Simulation summary

- bare Mo(110) surface, reaction [C6H12BO2]* + MoCl5 → Cl* + [C6H12BO2]MoCl4* at a full inhibitor layer of pinacolborane (bound by HBpin → BC6H12O2* + ½ H2; 2.6 per nm²), 1.54 nm² supercell: rev-vdW-DF2//r2SCAN+rVV10 (remark: not checked against measurements; from a constrained structure, not a true saddle; the adsorbed precursor is ionized, so this holds only at about one per cell) E_a from the adsorbed state 3.72 eV
- bare Ru(0001) surface, reaction C3H7O* → C3H6 + O* + H* at a full inhibitor layer of isopropanol (bound by iPrOH → C3H7O* + ½ H2; 3.8 per nm²), 1.57 nm² supercell: r2SCAN+rVV10 (remark: the saddle may be that of another motion) O–C separation at the saddle point for the bond that breaks 2.53 angstrom, lower bound on the saddle-point imaginary frequency 575 1/cm
- AlH3(N(CH3)3) adsorbed on Al-terminated θ-CuAl2(001): rev-vdW-DF2 closest Al(ads)–Cu(surf) contact 2.61 angstrom, nearest-neighbour distance from adsorbate Al to surface Al 2.65 angstrom, closest H(ads)–Al(surf) contact 1.73 angstrom, Al–N bond length in the adsorbate 2.11 angstrom, C–N bond length in the adsorbate 1.48 angstrom, longest intra-adsorbate Al-H bond length 1.82 angstrom
- amorphous InGaZnO4 (cooled at 270 K/ps), O atom (bonded to 3 Ga; 2.66 Å from the defect) at interstitial H (charge -1; as a hydroxyl; nearest metals Ga at 2.5 Å, Zn at 2.6 Å, Ga at 2.6 Å, In at 2.8 Å and Ga at 3.0 Å): HSE06 on r2SCAN geometries (remark: such values missed their lab check; a learned potential made the glass; metals trap two of the electrons, and in HSE06 such forms are almost never as stable as charge +1; includes a lasting rearrangement of the glass) C_Q (e²qQ/h) of ¹⁷O 5.47 MHz
- amorphous In-Ga-Zn oxide (In:Ga:Zn = 1:4:1), O atom (bonded to 1 In and 2 Ga; to 1 In and 3 Ga without the defect; 3.29 Å from the defect) at interstitial H (charge +1; as a hydroxyl; nearest metals Ga at 2.4 Å, Ga at 2.5 Å, Ga at 2.6 Å, Ga at 2.6 Å and In at 2.7 Å): HSE06 on r2SCAN geometries (remark: such values missed their lab check; a learned potential made the glass) C_Q (e²qQ/h) of ¹⁷O 2.41 MHz
- gas-phase reaction Al(CH2CHCH2)(CH3)2 → AlH(CH3)2 + CH2CCH2: ωB97M(2)//PBE0-D3(BJ) (remark: the same calculation in ωB97M-V missed its lab check on main-group barriers; a bond opens before this saddle, over an unknown barrier) enthalpy barrier at 298 K for one step 187.6 kJ/mol
- gas-phase dissociation SiH2(iBu)⁺ → SiH2⁺ + iBu: ωB97M-V//ωB97X-D3(BJ) (remark: not checked against measurements) D(0 K) 4.94 eV
- alpha-quartz silicon dioxide (space group P3₂21, trigonal), interstitial B atom (Bᵢ), charge +2, spin 1/2, about C1 symmetry, nucleus: O with 1 B at 1.52 Å and 2 Si at 1.70 to 1.75 Å, 1.52 Å from the atom with the most spin: HSE06 (remark: this charge is never the stable one) ¹⁷O principal hyperfine coupling constant (smallest in magnitude) -37.2 MHz, intermediate-magnitude principal value of the ¹⁷O hyperfine tensor -38.4 MHz, principal component of A(¹⁷O) with the largest absolute value -62.2 MHz, core spin-polarisation contribution to A_iso(¹⁷O) 4.94 MHz
- interstitial hydrogen atom at the commensurate interface between tetragonal WSi₂(110) and the Ta-terminated (0001) surface of WC-type TaN, area per solute 0.71 nm², supercell with 4:9 surface cells, rotation angle 0.2°, in-plane strains in TaN of 3.1% and 2.3%: r²SCAN (remark: not checked against measurements; an idealized interface, with no sites tried inside the TaN; the host has moments that may be an artifact; the conductor would break within itself first) E_seg^FS, interstitial solute from bulk WSi₂ to the TaN fracture surface (negative = bound) -3.04 eV
- cubic cadmium sulphide (space group F4̄3m, cubic), interstitial Cr atom (Crᵢ): HSE06 (remark: a lower state may be missing; a further charge may be stable; this method missed its lab check) lowest thermodynamically stable charge state 0.00 e
- amorphous In-Ga-Zn oxide (In:Ga:Zn = 4:2:3), Zn atom (bonded to 4 O; 3.24 Å from the defect) at interstitial H (charge -1; as a hydroxyl; nearest metals Zn at 2.5 Å, Zn at 2.5 Å, In at 2.6 Å, In at 2.9 Å and In at 3.0 Å): HSE06 on r2SCAN geometries (remark: such values missed their lab check; a learned potential made the glass; it may ionize in a larger cell; metals trap two of the electrons, and in HSE06 such forms are almost never as stable as charge +1) ⁶⁷Zn NMR quadrupolar coupling parameter C_Q -11.4 MHz
- substrate-free HfO₂ film with a thickness of 8 cation layers, cut parallel to the (110) plane of the polar Pca21 crystal, polar axis ∥ c, 1 O_ads (peroxide)/36 Å² on each face: r2SCAN+rVV10 (remark: not checked against measurements) average bond length d_avg of O coordinated to 3 metal atoms at the surface with lower E_vac 2.09 angstrom, average QTAIM atomic charge of O coordinated to 3 cations at the surface with the lower vacuum level -1.29 e, mean bond length of peroxide O bound to 2 cations (at the face with the lower vacuum level) 2.21 Å, mean Bader charge of peroxide O bound to 2 cations (at the face with the lower vacuum level) -0.69 e
- clean TiN(100) surface, bis(ethylcyclopentadienyl)ruthenium adsorbed on a full inhibitor layer of 1,3-dimethylimidazol-2-ylidene (bound by IMe → C5H7N2* + ½ H2; 3.4 per nm²), 10 Pa gas pressure, 1.78 nm² cell: transition-state theory on r2SCAN+rVV10 (remark: not checked against measurements; its electronic state is in doubt; with estimated vibrations) base-10 logarithm of the equilibrium fractional coverage of the intact adsorbate at 250 °C, without reactions -7.2
- bare W(110) surface, Mo(CO)6 adsorbed on a full inhibitor layer of pyridine (bound by pyridine → C5H4N* + ½ H2; 4.7 per nm²), less one molecule per cell,, 1.48 nm² supercell: transition-state theory on optB88-vdW//r2SCAN+rVV10 (remark: not checked against measurements; with estimated vibrations) Arrhenius E_a for molecular desorption at 250 °C 0.70 eV, base-10 logarithm of the rate constant for desorption of the intact molecule in s⁻¹ at 150 °C 8.1, base-10 logarithm of the rate constant for desorption of the intact molecule in s⁻¹ at 250 °C 9.7, base-10 logarithm of the rate constant for desorption of the intact molecule in s⁻¹ at 350 °C 10.8
- Cl-capped silicon (100)-(2×1) surface, one Cl on each atom of the dimers, reaction Cl* + SiH3Me → H* + SiH2MeCl (SiH3Me = methylsilane), 1.18 nm² supercell: optB88-vdW//r2SCAN+rVV10 (remark: r2SCAN+rVV10 missed its lab check on barriers) E_a from the adsorbed state 1.44 eV, energy of the transition state with respect to the separated reactants 1.18 eV
- phenol adsorbed on β-Si3N4(0001) with 6.0 NH2 and 6.0 NH per nm², coverage 0.67 per nm², intact: r2SCAN+rVV10 (remark: not checked against measurements) binding energy to the surface (negative if bound) -0.78 eV